Computed values

r2SCAN+rVV10 gives Y4IrAg3 (space group P4/mmm) a formation energy from the elements of -0.47 eV atom⁻¹.
rev-vdW-DF2 predicts that Sn2Si5C4Ge3 (space group Cm) (remark: doubtful: it includes the strain energy of another functional's geometry) has a formation energy from the elements of 0.36 eV atom⁻¹.
AM05 gives TaRu5 (space group P-62m) (remark: doubtful: it includes the strain energy of another functional's geometry) a formation energy from the elements of -0.08 eV atom⁻¹.
PET-OMat-S (machine-learned potential) gives CoYSi (space group P4/nmm) a formation energy from the elements of -0.75 eV atom⁻¹.
r2SCAN predicts that Cu2AgAu2Pd2 (space group C2/m) has a formation energy from the elements of -0.10 eV atom⁻¹.
HSE06 predicts that MnTa2 (space group I4/mmm) (remark: doubtful: it includes the strain energy of another functional's geometry) has a formation energy from the elements of 0.25 eV atom⁻¹.
r2SCAN gives WPt5Cu4 (space group P4/mmm) a formation energy from the elements of -0.20 eV atom⁻¹.
PET-MAD-S 1.6 (machine-learned potential) gives PtSe4 (space group P21/c) (remark: doubtful: it includes the strain energy of another functional's geometry) a formation energy from the elements of -0.22 eV atom⁻¹.
PBEsol+D3 predicts that ordered K0.5Na1.5O (space group Imma) (remark: doubtful: it includes the strain energy of another functional's geometry) has a formation energy from the elements of -1.16 eV atom⁻¹.
r2SCAN+D3(BJ)-ATM gives GaCuAu4 (space group Cmmm) a formation energy from the elements of -0.08 eV atom⁻¹.
HSE06+D3(BJ) predicts that ReWSSe3 (space group Pmn2_1) (remark: doubtful: it includes the strain energy of another functional's geometry) has a formation energy from the elements of -0.44 eV atom⁻¹.
MS-PBEl gives Hf7ZrSi8 (space group Cm) (remark: doubtful: it includes the strain energy of another functional's geometry) a formation energy from the elements of -0.78 eV atom⁻¹.
HSE06 gives SnZnCs2Te2Se2 (space group C2) a formation energy from the elements of -0.84 eV atom⁻¹.
PBEsol gives RbCsH2Cl4 (space group I422) a formation energy from the elements of -1.36 eV atom⁻¹.
r2SCAN predicts that Ag4Ti (space group I4/m) has a formation energy from the elements of 0.06 eV atom⁻¹.
r2SCAN predicts that ordered Zn0.75Cd0.25Se (space group Amm2) has a formation energy from the elements of -0.76 eV atom⁻¹.